{"compound": "a-InGaZnO4 (cooling rate 3 K/ps)", "system": "O atom (bonded to 1 In, 1 Ga and 1 Zn; 3.23 Å from the defect) at interstitial H (charge -1; as H on metal; nearest metals Ga at 1.7 Å, Zn at 1.9 Å, Ga at 2.4 Å, Ga at 2.6 Å and Ga at 3.2 Å)", "method": "r²SCAN", "remark": "such values missed their lab check; a learned potential made the glass; usually not the lowest form at this charge", "¹⁷O QCC (C_Q) [MHz]": 5.63, "η (EFG)": 0.55}
{"compound": "In-Ga-Zn oxide (amorphous, 2:1:1 metal atomic ratio)", "system": "O atom (bonded to 2 In and 1 Ga; 3.53 Å from the defect) at interstitial H (charge -1; as a hydroxyl; nearest metals Ga at 2.4 Å, Zn at 2.5 Å, In at 2.6 Å, Zn at 2.7 Å and Ga at 3.1 Å)", "method": "HSE06 on r2SCAN geometries", "remark": "such values missed their lab check; a learned potential made the glass; metals trap two of the electrons, and in HSE06 such forms are almost never as stable as charge +1; includes a lasting rearrangement of the glass", "¹⁷O QCC (C_Q) [MHz]": 5.27}
{"compound": "In-Ga-Zn oxide (amorphous, 2:1:3 metal atomic ratio)", "system": "O atom (bonded to 1 In, 1 Ga and 1 Zn at 1.83 to 2.08 Å), defect-free, quenched sample 1", "method": "LAK on r2SCAN geometries", "remark": "such values missed their lab check; a learned potential made the glass", "¹⁷O QCC (C_Q) [MHz]": 4.85}
{"compound": "In-Ga-Zn oxide (amorphous, 3:1:1 metal atomic ratio)", "system": "O atom (bonded to 4 In; 3.01 Å from the defect) at an O vacancy (charge 0; the missing O was bonded to 2 In, 1 Ga and 1 Zn; nearest metals In at 1.4 Å, Ga at 1.7 Å, Zn at 2.5 Å, In at 2.5 Å and In at 3.7 Å)", "method": "LAK on r2SCAN geometries", "remark": "such values missed their lab check; a learned potential made the glass", "¹⁷O QCC (C_Q) [MHz]": -1.61}
{"compound": "amorphous In-Zn oxide (In:Zn = 1:3)", "system": "O atom (bonded to 4 Zn; 3.25 Å from the defect) at interstitial H (charge -1; as a hydroxyl; nearest metals Zn at 2.2 Å, Zn at 2.4 Å, Zn at 2.4 Å, Zn at 2.4 Å and Zn at 2.4 Å)", "method": "HSE06 on r2SCAN geometries", "remark": "such values missed their lab check; a learned potential made the glass; it may ionize in a larger cell; metals trap two of the electrons, and in HSE06 such forms are almost never as stable as charge +1", "¹⁷O QCC (C_Q) [MHz]": 2.03}
{"compound": "In-Ga-Zn oxide (amorphous, 4:2:3 metal atomic ratio)", "system": "O atom (bonded to 3 In; 2.51 Å from the defect) at an O vacancy (charge +2; the missing O was bonded to 4 In; nearest metals In at 2.3 Å, In at 2.3 Å, In at 2.6 Å, In at 2.6 Å and In at 3.3 Å)", "method": "LAK on r2SCAN geometries", "remark": "such values missed their lab check; a learned potential made the glass", "¹⁷O QCC (C_Q) [MHz]": 5.79}
{"compound": "In-Ga-O in the amorphous phase (In:Ga at. ratio 1:2)", "system": "O atom (bonded to 3 Ga at 1.86 to 1.94 Å), defect-free, quenched sample 2", "method": "HSE06 on r2SCAN geometries", "remark": "such values missed their lab check; a learned potential made the glass", "¹⁷O QCC (C_Q) [MHz]": 5.45}
{"compound": "Ga2O3 in the amorphous state", "system": "O atom (bonded to 3 Ga; 3.60 Å from the defect) at an O vacancy holding two H (charge +2; as one H on metal and a hydroxyl; the missing O was bonded to 3 Ga; nearest metals Ga at 1.8 Å, Ga at 1.8 Å, Ga at 2.6 Å, Ga at 3.1 Å and Ga at 3.5 Å)", "method": "LAK on r2SCAN geometries", "remark": "such values missed their lab check; a learned potential made the glass", "¹⁷O QCC (C_Q) [MHz]": 5.62}
{"compound": "In-Ga-Zn oxide (amorphous, 3:2:1 metal atomic ratio)", "system": "O atom (bonded to 2 In and 1 Ga at 1.83 to 2.17 Å), defect-free, quenched sample 1", "method": "LAK on r2SCAN geometries", "remark": "such values missed their lab check; a learned potential made the glass", "¹⁷O QCC (C_Q) [MHz]": 4.60}
{"compound": "In-Ga-Zn oxide (amorphous, 5:1:3 metal atomic ratio)", "system": "O atom (bonded to 2 In and 2 Zn; 3.97 Å from the defect) at interstitial H (charge -1; as a hydroxyl; nearest metals Zn at 2.4 Å, In at 2.6 Å, Zn at 2.6 Å, In at 2.7 Å and Zn at 2.9 Å)", "method": "LAK on r2SCAN geometries", "remark": "such values missed their lab check; a learned potential made the glass; it may ionize in a larger cell; metals trap two of the electrons, and in HSE06 such forms are almost never as stable as charge +1; includes a lasting rearrangement of the glass", "¹⁷O QCC (C_Q) [MHz]": 1.58}
{"compound": "In-Ga-Zn oxide (amorphous, 10:1:1 metal atomic ratio)", "system": "O atom (bonded to 4 In at 2.12 to 2.52 Å), defect-free, quenched sample 4", "method": "HSE06 on r2SCAN geometries", "remark": "such values missed their lab check; a learned potential made the glass", "¹⁷O QCC (C_Q) [MHz]": 1.32}
{"compound": "In-Ga-Zn oxide (amorphous, 2:2:1 metal atomic ratio)", "system": "O atom (bonded to 2 In and 1 Ga; 3.24 Å from the defect) at interstitial H (charge -1; as H on metal; nearest metals In at 1.8 Å, Ga at 1.9 Å, Zn at 3.3 Å, In at 3.4 Å and In at 3.4 Å)", "method": "LAK on r2SCAN geometries", "remark": "such values missed their lab check; a learned potential made the glass; usually not the lowest form at this charge; includes a lasting rearrangement of the glass", "¹⁷O QCC (C_Q) [MHz]": 2.54}
{"compound": "In-Ga-Zn oxide (amorphous, 1:2:1 metal atomic ratio)", "system": "O atom (bonded to 1 Ga and 2 Zn; 2.91 Å from the defect) at interstitial H (charge +1; as a hydroxyl; nearest metals Ga at 2.5 Å, Ga at 2.5 Å, In at 2.6 Å, Ga at 2.9 Å and Ga at 3.3 Å)", "method": "LAK on r2SCAN geometries", "remark": "such values missed their lab check; a learned potential made the glass", "¹⁷O QCC (C_Q) [MHz]": 4.92}